- TiV$_{2}$NbO$_{8}$ (C2/m), +0.5% biaxial strain in the (010) plane: DFT (PBE) longest distance from V to its first shell of neighbours 2.019 Å, strain normal to the (010) plane -0.301 %
- YInAlN$_{3}$ (Imm2), at 4 GPa: DFT (PBEsol) volume 12 Å³ per atom